## orthorhombic BaAl4S7 (No. 31), Cl incorporated on the S sublattice (Cl(S)), site 2a at 0 0.86 0.52
r2SCAN with HSE06 band edges results
remark: further charges may be stable
transition level ε(-1/+1) measured from the VBM: 3.57 eV
transition level ε(-1/+1) measured down from the CBM: 0.59 eV